Simulation summary

La5S7 (C2/m) by r2SCAN+rVV10 -> ρ × λ (worst axis) 266 ×10⁻¹⁶ Ω m²
PdAuSn₂ (P3̄m1, No. 164) by DFT-r2SCAN -> ρ × λ (worst axis) 12.8 ×10⁻¹⁶ Ω m²
ThPd₅Cu₂ (I4/mmm, No. 139) by DFT-r2SCAN -> ρ × λ (worst axis) 43.4 ×10⁻¹⁶ Ω m²
Hf₄C₂O (C2/m, No. 12) by DFT-r2SCAN -> ρ × λ (worst axis) 31.8 ×10⁻¹⁶ Ω m²